Computed values

formula & system & method & remark & result \\
\hline
Si(100)-(2×1):H with one H bonded to each Si of every dimer & band of the bend of SiH bonded to three Si (8 modes per cell) at the reacting site before the step Si-H* + SiCl4 → Si-SiCl3* + HCl, 1.2 nm² cell & DFT-PBEsol & not checked against measurements; rough, from few k-points & infrared intensity (per cell, summed over both in-plane directions) 2300 km/mol \\
α-cristobalite SiO2(101) with 4.9 single silanols per nm² & band of the bend of OH bonded to Si (the 2nd highest in wavenumber of 3 such; one mode per cell) at the reacting site after the step O-H* + Mo(NtBu)2(NMe2)2 → O-Mo(NtBu)2(NMe2)* + HNMe2, 1.6 nm² cell & r2SCAN+rVV10 & not checked against measurements; the product may have lower forms & infrared intensity (per cell, field normal to the surface) 2.6 km/mol \\